Computed values

Sr2Y2Cu2SeSTe4 (space group Amm2); rSCAN; theoretical bandgap energy 0.90 eV
CsNa2CuS2 (space group I4mm), neutral missing Cu atom (v_Cu), supercell size: 30 atoms, reference: pure elements; MACE-MPA-0 (machine-learned potential); formation enthalpy 0.69 eV
Ti4In, (010) surface slab, ~8 Å thick ({001} of the parent tetragonal lattice); WC; theoretical bandgap energy 0.00 eV
Pt4AuCu (space group P4/mmm); PET-OMat-S (machine-learned potential); elastic stiffness coefficient c44 55.95 GPa; isotropic Poisson ratio (VRH) 0.385; aggregate compressional wave velocity VP 3.773 km/s; vt (polycrystal) 1.631 km/s; θD from the mean sound velocity 220.7 K
Au5Ag2In3 (001) surface (space group C2/c), 5.2 Å thin film; DFT-PBEsol; theoretical bandgap energy 0.00 eV
monoclinic InVO4 (space group C2/m); DFT-HSE06; theoretical widest band gap in the vicinity of the Fermi level 4.675 eV; theoretical E_LUMO − E_HOMO 4.675 eV
Mg3Y3Rh2Zn (space group P-62m); SOGGA (remark: doubtful: it includes the strain energy of another functional's geometry); E_f -0.44 eV atom⁻¹
Rb2As3 (space group Fmmm); DFT-r2SCAN; lattice constant a 9.210 Å; b-axis length 10.15 Å; unit cell dimension c 15.32 Å
GaB2P3 (100) surface (space group Imm2), 10.1 Å thin film; r2SCAN+SOC; ionisation energy 5.58 eV
In7P2As3Sb2 (space group Cm), Al substituting for In (site 1 of 7), 1 in 21; DFT-r2SCAN; theoretical E_LUMO − E_HOMO 0.000 eV
Ti2NbMo3 (space group Amm2); DFT-PBEsol; bulk modulus B0 200 GPa
double perovskite Sr2ScSbO6 (space group P2_1/c); DFT-PBEsol; atomic volume 12.9 Å³/atom
Y2Cu4GaAl3 (space group P-4m2); DFT-r2SCAN; lattice constant a 4.122 Å; unit cell dimension c 10.02 Å
La2AgAu3Sn4 (space group P-4m2), neutral missing Au atom (v_Au) (5-fold site), supercell size: 30 atoms, reference: pure elements; SevenNet-0 (machine-learned potential); formation enthalpy 0.47 eV
MnFe3Ni2 (space group P4mm); DFT-HSE06; DOS near EF (about ±0.2 eV) 0.351 states/eV per atom; electron spin polarization in an energy window around EF -34.98 %; maximum site-projected spin moment 3.736 μB
AuCuZn2 (100) surface (space group Pmmn), 8.8 Å thin film; DFT-HSE06 (remark: doubtful: it includes the strain energy of another functional's geometry); specific surface energy 0.93 J/m^2